DFT results

Formula; Functional; Remark; Result
free-standing 2H-WS2 monolayer with Y at the W site; rev-vdW-DF2; not checked against measurements; zero-charge defect formation energy, elemental metal reservoirs hcp Y and bcc W 0.85 eV
free-standing 2H-MoS2 monolayer with Ir at the Mo site; r²SCAN+rVV10; "a lower bound, as the guest's own compounds aren't counted; not checked against measurements"; "energy of formation when neutral, molybdenum-rich, taking iridium from its fcc crystal 4.37 eV; energy of formation when neutral, sulfur-rich, taking iridium from its fcc crystal 1.60 eV"
As on Se's site in free-standing monolayer 2H-WSe2; r²SCAN+rVV10; "depends on the cell's size; a carrier spreads over the cell; not checked against measurements"; E_f (q = 0) vs. solid As and solid Se 1.74 eV
W substituting for N in free-standing single-layer h-BN; rev-vdW-DF2; "depends on the cell's size; not checked against measurements"; formation energy when neutral (from bcc W and N2 gas) 11.35 eV
nitrogen interstitial embedded in the layer of an unsupported 2H-MoTe2 monolayer; HSE06; "the same atoms are lower as another defect; not checked against measurements"; formation energy of the neutral defect relative to gas-phase N2 2.42 eV